First-principles data

r²SCAN run on Pd5Sb [Cmmm] finished: reflectance (λ = 450 nm) = 58 %, reflectance (λ = 550 nm) = 60 %, reflectance (λ = 633 nm) = 62 %, reflectance (λ = 650 nm) = 63 %